## CoZnPb₂Ge₂O₈ [P3]
r2SCAN+U results
remark: the magnetic order is undecided
net spin moment: 0.21 μB per atom